First-principles data

r²SCAN+rVV10 predicts that an inhibitor layer of 1,2-ethanedithiol (bound by ethanedithiol + OH* → C2H5S2* + H2O) on a-HfO2 with a surface OH coverage of 6.7 per nm² (1.19 nm² surface unit cell) (remark: this method missed its lab check on layers' densities and losses; one patch of a glass that a learned potential made; the full layer is unfavourable at 200 °C and 100 Pa) has a ΔE per molecule added, θ = 2.5 → 3.3 nm⁻² of 0.26 eV and a ΔE per molecule added, θ = 3.3 → 4.2 nm⁻² of 0.77 eV.
transition-state theory on optB88-vdW//r²SCAN+rVV10 predicts that PH3 adsorbed on H-passivated Si(100)-2×1 with each dimer atom bonded to one H (at a gas pressure of 10 Pa, in a 1.18 nm² simulation cell) (remark: not checked against measurements) has a log₁₀ of the equilibrium fractional surface coverage of the undissociated molecule at 250 °C, reactions excluded of -8.3.
LAK on r²SCAN geometries gives an O atom (bonded to 1 In, 1 Ga and 1 Zn; 2.81 Å from the defect) at interstitial H (charge -1; as H on metal; nearest metals In at 1.9 Å, In at 1.9 Å, Zn at 2.7 Å, In at 3.2 Å and In at 3.3 Å) in amorphous 3:2:1 indium-gallium-zinc oxide (remark: such values missed their lab check; a learned potential made the glass; usually not the lowest form at this charge) a C_Q(¹⁷O) of 4.21 MHz.
ωB97M-V//ωB97X-D3(BJ) predicts that the gas-phase dissociation ZnEt(iBu) → ZnEt + iBu (remark: not checked against measurements) has a bond dissociation energy at 0 K of 2.95 eV.
r²SCAN+rVV10 predicts that the reaction P-O + H2 → P-H + H-O of one molecule with one P-O bond in BPSG with an atomic ratio B:P:Si = 3:2:14 (modeled as Si28B6P4O75) (one typical site, bond length 1.56 Å, attacked P bound to 4 O, leaving O bound to 1 P and 1 Si with a bond angle of 147°, in the transition state) (remark: the glass is a bond-switching model; the highest of 2 saddles; the H passes by way of another atom; a higher saddle may lie on the way) has a Bader effective charge of the P being attacked of 3.69 e, a Bader charge of the leaving oxygen of -1.60 e, an atoms-in-molecules (AIM) net charge of the molecule's attacking hydrogen of -0.42 e and a Bader charge on the transferred H atom of 0.44 e.
transition-state theory on rev-vdW-DF2//r²SCAN+rVV10 gives the reaction O-H* + Ru(EtCp)2 → O-Ru(EtCp)* + EtCpH (Ru(EtCp)2 = bis(ethylcyclopentadienyl)ruthenium) at a full inhibitor layer of trimethoxy(phenyl)silane (bound by SiPh(OMe)3 + H* → SiC8H11O2* + CH4O; 2.1 per nm²) on a-SiO2 with a surface OH coverage of 4.1 per nm² (at a gas pressure of 10 Pa, in a 1.45 nm² simulation cell) (remark: not checked against measurements; one patch of a glass that a learned potential made; the slab has a lower form; with estimated vibrations) a log10 of the site-normalized net reaction rate in s⁻¹ at 150 °C, with competing channels neglected of -31.7, a log10 of the site-normalized net reaction rate in s⁻¹ at 250 °C, with competing channels neglected of -26.2 and a log10 of the site-normalized net reaction rate in s⁻¹ at 350 °C, with competing channels neglected of -22.5.
PBE0-D3(BJ)/SMD//B3LYP-D4 predicts that the aqueous cleavage of the Si-O bond of SiF3-OSi(OH)3 (a cluster model of SiO2) by HF (3 further explicit waters, etchant at 1 mol/L, associative path) (remark: this method missed its lab check; the change with temperature is unreliable) has a log10 of the per-bond transition state theory rate in s⁻¹ at 80 °C in 1 M etchant of 7.0.
rev-vdW-DF2//r²SCAN+rVV10 predicts that the reaction [C4H10O3Si]H* + HfCp(NMe2)3 → [C4H10O3Si]Hf(C5H5)(NMe2)2* + HNMe2 (HfCp(NMe2)3 = (cyclopentadienyl)tris(dimethylamido)hafnium) at a full inhibitor layer of butyltrihydroxysilane (bound by Si(nBu)(OH)3 + NH2* → SiC4H11O3* + NH3; 3.4 per nm²) on amorphous Si3N4 with surface densities of 4.3 NH2 and 4.3 NH per nm² (1.16 nm² surface unit cell) (remark: not checked against measurements; its edge-sharing tetrahedra may be unusually reactive; one patch of a glass that a learned potential made; the slab has a lower form) has a reaction energy to the adsorbed products, relative to the separated reactants of 0.01 eV.
r²SCAN-D4/SMD//B3LYP-D4 predicts that Si-Ge bond breaking by HF(aq) in SiGe modeled as a SiH(GeH3)(SiH3)-GeH3 cluster (3 extra explicit H2O, [etchant] = 1 M, associative pathway) (remark: this method missed its lab check; in ωB97M-V/SMD it lies below a neighboring minimum, so is no barrier from that side) has a first transition-state Gibbs energy referenced to infinitely separated reactants (silicon–fluorine bond formation and 2 hydrogen transfers, 25 °C) of 74.1 kJ/mol and a free energy of the H-transfer transition state TS3 relative to the isolated reactants at 25 °C of 90.1 kJ/mol.
r2SCAN predicts that an O atom (bonded to 1 Ga and 2 Zn; to 2 Ga and 2 Zn without the defect; 3.41 Å from the defect) at an O vacancy holding two H (charge +2; as one H on metal and a hydroxyl; the missing O was bonded to 1 In, 1 Ga and 2 Zn; nearest metals Ga at 1.8 Å, In at 2.1 Å, Zn at 2.4 Å, Zn at 2.5 Å and In at 3.5 Å) in amorphous InGaZnO4 cooled from the melt at 270 K/ps (remark: such values missed their lab check; a learned potential made the glass) has a C_Q(¹⁷O) of -4.37 MHz and an asymmetry η_Q of the quadrupole coupling tensor of 0.44.
rev-vdW-DF2 predicts that cyclo[C(O)CH2CH2CHCHCH2CH2CH] adsorbed on Cu(111) has a q_ads (Bader) of -0.44 e, a work-function difference between the surface with and without the adsorbate, one adsorbate per 0.9 nm² of -1.09 eV and a highest harmonic wavenumber of the adsorbate of 3003 1/cm.
r2SCAN predicts that the W_Zr defect in m-ZrO2 (total spin moment of 2 μB in the 0 charge state and 3 μB in the -1 charge state) (remark: from an extrapolated curve; such barriers missed their lab check, and real ones can be far lower) has a classical barrier for electron capture at charge state 0 (configuration-coordinate diagram) of 0.28 eV and a non-radiative electron-capture barrier by Marcus theory, starting from charge state 0 of 0.26 eV.
ωB97M-V/SMD//B3LYP-D4 gives the second transition state in the aqueous cleavage of the Si-H bond of Si(OH)F2-H by water (3 further explicit waters, in pure water, associative path; at this point: Si-H breaks and 3 H transfers) a bond order (Wiberg) of the Si–H linkage to the departing fragment of 0.36, an IAO charge on the central Si atom of 1.90 e and an IAO atomic charge on the departing H atom of -0.27 e.
rev-vdW-DF2 gives O atom adsorbed on the clean Ru(10-10) surface (adsorbate density 1.09 nm^-2) (remark: the same calculation in r2SCAN+rVV10 missed its lab check) an E_slab+ads − E_slab − E_ads,free of -5.96 eV and a ΔE_ads relative to ½ O2(g) of -2.88 eV.
harmonic transition-state theory on RPBE//rev-vdW-DF2 predicts that CH3CH2CH3* → CH3CH2CH2* + H* on Mo(110) has a log10 k_b (s⁻¹ per site, unit coverages) at 300 °C of 1.4 and a log10 of the reaction probability per gas-surface collision at 300 °C of -13.7.
RPBE predicts that an O vacancy near the interface of amorphous Al2O3 on amorphous In3GaZn2O8 (0.6 Å into the amorphous In3GaZn2O8 from interface 2, total charge 0, reaction: the O vacancy + H2 → 2 H on its cations) (remark: one path at one site in one model; the products have a lower arrangement; not checked against measurements) has an E_FS relative to neutral site + H2(g) of 0.66 eV.
r2SCAN gives wurtzite GaN with 16.7% Gd on the cation sublattice ((0001) film, -3% biaxial strain, Ga40Gd8N48 SQS cell, homogeneous polarization switching via the h-BN-like structure) a spontaneous polarisation along c, taken as half the switched charge of 133.7 μC cm⁻².
r²SCAN-D4//ωB97X-D3(BJ) gives the gas-phase ligand exchange Mo(CH2CHCH2)Cp(CO)2 + AlCl3 → MoCpCl(CO)2 + Al(CH2CHCH2)Cl2 (remark: not checked against measurements) a ΔH_TS (298 K, singlet, step 1 of 2, vs. separated reactants) of 30.3 kJ/mol.
optB88-vdW//rev-vdW-DF2 gives CH3CC/W(110) (remark: the same calculation in rev-vdW-DF2 missed its lab check) a ΔE_f [CH4(g)/H2(g) reference] of 1.23 eV.
CCSD(T)//ωB97X-D3(BJ) gives the gas-phase dissociative ionization e⁻ + IrHCl → IrH + Cl⁺ + 2 e⁻ (remark: not checked against measurements) a thermodynamic threshold (T = 0 K) of 16.22 eV.
r²SCAN+rVV10 gives anatase-phase TiO2 in which 2 In and 1 W replace Ti atoms in a cell of 8 formula units (most stable of the configurations tested, unstressed, P1 space group, axes in the ideal anatase setting with a ≤ b) (remark: not checked against measurements; the cell is polar, so this may be a frozen ferroelectric's response; includes local shifts around the defects) an ionic polarization calculated from formal charges of 5.2 μC cm⁻².
CCSD(T)//PBE0-D3(BJ) predicts that the gas-phase reaction MnBr3 → MnBr2 + Br (remark: a large T1 diagnostic) has a bond dissociation enthalpy (BDE) at 298 K of 104.3 kJ/mol.
ωB97M-V//ωB97X-D3(BJ) gives gaseous SiFClBr (name: bromochlorofluorosilyl radical) a Si 3p weight in the hole orbital created by vertical ionization of 30 %, a Si 3s weight in the hole orbital created by vertical ionization of 28 %, a Br 4p weight in the hole orbital created by vertical ionization of 18 %, a Cl 3p weight in the hole orbital created by vertical ionization of 14 %, a F 2p weight in the hole orbital created by vertical ionization of 6 % and a fraction of the vertically ionized orbital outside the occupied free-atom shells of 5 %.
a collision-limit estimate on ωB97M-V//PBE0-D3(BJ) predicts that the gas-phase reaction La(NMe2)3 → La(NMe2)2 + NMe2 (remark: not checked against measurements) has a log10 k_∞ (s⁻¹), upper bound, 200 °C of -17.6, a log10 k_∞ (s⁻¹), upper bound, 300 °C of -11.1 and a log10 k_∞ (s⁻¹), upper bound, 400 °C of -6.5.
scalar-relativistic PBE0 predicts that an isolated neutral Ar–Cu atom pair (lowest-energy state found, with respect to the isolated atoms) (remark: not checked against measurements) has a potential energy of interaction with the atoms 1.1 Å apart of 45.33 eV, a potential energy of interaction with the atoms 1.2 Å apart of 29.37 eV, a potential energy of interaction with the atoms 1.3 Å apart of 18.86 eV, a potential energy of interaction with the atoms 1.4 Å apart of 12.02 eV, a potential energy of interaction with the atoms 1.5 Å apart of 7.627 eV and a potential energy of interaction with the atoms 1.6 Å apart of 4.845 eV.
HSE06 gives the F_O-Al_La associate in hexagonal La2O3 (space group No. 164) (ground-state structure at each charge state q) (remark: not checked against measurements) a relaxation volume for q = +1, E_F at the VBM of -2.3 Å³, a relaxation volume (charge state +1, electron reservoir at the CBM) of -1.5 Å³, a strain derivative of the defect formation energy, dE_f/dε, for biaxial tension in the (001) plane, q = +1, E_F at the VBM of 213 meV/%, a rate of change of the formation energy with uniaxial-stress tensile strain along [100], q = +1, Fermi energy at the valence band edge, lowest value over orientations of 0 meV/% and a max. dE_f/dε over orientations (uniaxial stress ∥ [100], tensile ε > 0, q = +1, E_F = E_VBM) of 54 meV/%.
PBEsol on r²SCAN geometries predicts that a vacancy on the N site at the (0001) I_2 SF in InN (space group No. 186) (q = +1) (remark: not checked against measurements) has a dopant segregation energy at the site closest to the fault plane, taken from the side of the polar fault with the lower dopant energy, negative values meaning segregation is favored of 0.061 eV and a minimum segregation energy over sites near the planar fault, for the side of the polar fault on which the defect has the lower energy, negative if bound to the fault of 0.014 eV.
HSE06 gives the Ar_i defect in cubic diamond (C) (remark: the carriers may be the host's own; a lower state may be missing; this method missed its lab check on levels) a PL FWHM (300 K, electron capture, initial charge +1) of 0.36 eV.
ωB97M-V//ωB97X-D3(BJ) gives the gas-phase dissociation SbHMe2⁺ → SbMe2 + H⁺ (remark: not checked against measurements) an energy of dissociation at 0 K of 8.02 eV.
r²SCAN+rVV10 gives the reaction Ru(tmm)(CO)3 → C7H5O3Ru* + H* (by C-H scission; Ru(tmm)(CO)3 = tricarbonyl(trimethylenemethane)ruthenium) at a full inhibitor layer of aniline (bound by aniline → C6H6N* + ½ H2; 2.0 per nm²), less one molecule per cell, on clean cobalt (0001) surface (1.47 nm² surface unit cell) (remark: other bonds change too; the inhibitors move aside, over an unknown barrier) a C–H distance between the reacting atoms in the transition state of 1.72 Å, a H–Co distance between the reacting atoms in the transition state of 1.53 Å and a C–Co distance between the reacting atoms in the transition state of 1.93 Å.
BEEF-vdW on rescaled rev-vdW-DF2 geometries predicts that Mo in place of one Si atom 0.5 Å below the Si-terminated tetragonal MoSi2(112) surface (remark: the same calculation in rev-vdW-DF2 missed its lab check on pure metals; metastable, as a structure with a displaced host atom lies lower) has a ΔE_sub (Mo from Mo(s), Si to Si(s)) of 1.68 eV and a ΔE_seg (this site minus the equivalent site at 4.4 Å depth) of -0.57 eV.
RPBE on r²SCAN+rVV10 geometries gives single copper adatom on suspended monolayer InSe without defects (remark: the same calculation in r2SCAN+rVV10 missed its lab check; may not be converged) a transition-state energy relative to the isolated atom, for passage through the sheet of -0.47 eV.